clean RuAl(110) surface, surface Ru atom (bonded to H, 6 Al and 4 Ru; 0.1 Å above the adsorbate-free surface's top heavy atom; one of 2 alike) beside reacted BuSH (split into C4H9S (on Ru) and H (on Ru)), coverage 1.00 per nm²; PBEsol ΔSCF on r2SCAN+rVV10 geometries (remark: its lab check passed, but had no case like this; other products may be lower); core-level Ru 3d5/2 binding-energy shift (relative to the substrate's own line) -0.07 eV